DFT results

LaGdO2 in #166, Gd-155 Moessbauer spectrometry; r²SCAN; Gd IS (vs. SmPd3 source) 0.60 mm/s; Gd quadrupole coupling constant 3.89 mm/s; electric field gradient (EFG) Vzz at gadolinium nuclei 8.84 ×10²¹ V/m²; Gd quadrupolar asymmetry parameter ηQ 0.02
GdAu2(SO4)4 in #12, Gd-155 Moessbauer spectrometry; r²SCAN; Gd IS (vs. SmPd3 source) 0.68 mm/s; Gd quadrupole coupling constant 1.12 mm/s; electric field gradient (EFG) Vzz at gadolinium nuclei 2.55 ×10²¹ V/m²; Gd quadrupolar asymmetry parameter ηQ 0.65
GdZrSb in #139, Gd-155 Moessbauer spectrometry; r²SCAN+rVV10; Gd IS (vs. SmPd3 source) 0.53 mm/s; Gd quadrupole coupling constant -3.24 mm/s; electric field gradient (EFG) Vzz at gadolinium nuclei -7.35 ×10²¹ V/m²; Gd quadrupolar asymmetry parameter ηQ 0.00
Gd2AgHg in Fm-3m, 155Gd Mössbauer spectrum; r²SCAN; Gd IS (vs. SmPd3 source) 0.26 mm/s; Gd quadrupole coupling constant 0.14 mm/s